BaCaBiBr [R-3m, #166] (uniaxial ε_[1-100] = -4.5%, ε⊥ = 0) was studied in rSCAN, where its computed band gap equals 2.0 eV.